Computed values

Q: What does PBEsol on HSE06 geometries give for the hydrogen interstitial adjacent to a vacancy on the silicon sublattice (Hᵢ–V_Si) in zinc-blende SiGe (an ordered alloy, charge -1, spin 1, about C3v symmetry, nucleus: Si with 4 Ge at 2.40 Å, 2.4 Å from the atom with the most spin, mean of 3 alike) (remark: the isotropic part lacks core polarization)?
A: The isotropic ²⁹Si hyperfine coupling a is -2.65 MHz and the axial ²⁹Si hyperfine coupling b (A∥ = a + 2b) is -0.91 MHz.

Q: What does DD-PBE0 on HSE06 geometries give for the oxygen interstitial adjacent to phosphorus on the silicon site (Oᵢ–P_Si) in 4H-SiC (space group P6₃mc) (4H polytype, charge 0, spin 1/2, on the hexagonal site of Si, about Cs symmetry, nucleus: Si with 4 C at 1.88 to 1.90 Å, 2.71 Å from the atom with the most spin, mean of 2 alike) (remark: this charge is never the stable one; the isotropic part lacks core polarization)?
A: The isotropic ²⁹Si hyperfine coupling a is -30.6 MHz and the axial ²⁹Si hyperfine coupling b (A∥ = a + 2b) is -0.84 MHz.

Task: estimate the DFT-HSE06 result for a single vacancy (VSi) in diamond cubic Si (space group Fd3̄m) (charge -1, spin 1/2, about C2v symmetry, nucleus: Si with 4 Si at 2.36 to 2.38 Å, 4.05 Å from the atom with the most spin, mean of 2 alike) (remark: not the lowest state that a search found; the ground state is unsure; rough, as it's sensitive to the k-mesh; the isotropic part lacks core polarization).
Answer: isotropic ²⁹Si hyperfine coupling a -24.8 MHz and axial ²⁹Si hyperfine coupling b (A∥ = a + 2b) -3.97 MHz

Q: What does DD-PBE0 on HSE06 geometries give for Ge on Si's site next to interstitial O in α-quartz SiO2 (space group P3221) (charge +1, spin 1/2, about C1 symmetry, nucleus: Si with 4 O at 1.61 to 1.64 Å, 3.22 Å from the atom with the most spin) (remark: the isotropic part lacks core polarization)?
A: The isotropic ²⁹Si hyperfine coupling a is -0.30 MHz and the axial ²⁹Si hyperfine coupling b (A∥ = a + 2b) is -0.36 MHz.